DFT results

r2SCAN+rVV10 with HSE06 band edges predicts that ML ZrS$_{2}$ supported on Re(10$\bar{1}$0) (remark: the sheet didn't stay whole; this method failed a lab check: a barrier's change between two contacts, against spectra) has an electron barrier of 0.745 eV and a hole barrier of 1.24 eV. r2SCAN+rVV10 with HSE06 band edges gives tetragonal MgF$_{2}$(100) covered by cubic HfN(100) (remark: this method failed a lab check: a barrier's change between two metals on one substrate) an electron barrier of 1.60 eV and a hole barrier of 8.03 eV. r2SCAN+rVV10 with HSE06 band edges predicts that rock-salt KF(100) covered by fcc Al(100), coincidence cell 2 (remark: this method failed a lab check: a barrier's change between two metals on one substrate) has an electron barrier of 2.71 eV and a hole barrier of 5.69 eV. r2SCAN+rVV10 with HSE06 band edges gives orthorhombic LaYO$_{3}$(100) covered by C15 ScNi$_{2}$(110) (remark: this method failed a lab check: a barrier's change between two metals on one substrate) an electron barrier of 2.39 eV and a hole barrier of 3.97 eV. r2SCAN+rVV10 with HSE06 band edges gives tetragonal Sr$_{4}$P$_{2}$O(001) covered by fcc Pt(111), coincidence cell 2 (remark: this method failed a lab check: a barrier's change between two metals on one substrate) an electron barrier of 0.700 eV and a hole barrier of 1.21 eV. r2SCAN+rVV10 with HSE06 band edges predicts that tetragonal KAlF$_{4}$(001) covered by fcc Al(100) (remark: this method failed a lab check: a barrier's change between two metals on one substrate) has an electron barrier of 5.71 eV and a hole barrier of 3.99 eV. r2SCAN+rVV10 with HSE06 band edges gives cubic CsF(110) covered by orthorhombic Ir$_{2}$Si(010) (remark: this method failed a lab check: a barrier's change between two metals on one substrate) an electron barrier of 3.74 eV and a hole barrier of 3.61 eV. r2SCAN+rVV10 with HSE06 band edges predicts that tetragonal Ga$_{2}$AsP(100) [zincblende (110)] covered by tetragonal Ni$_{3}$P(101) (remark: this method failed a lab check: a barrier's change between two metals on one substrate) has an electron barrier of 1.10 eV and a hole barrier of 0.657 eV.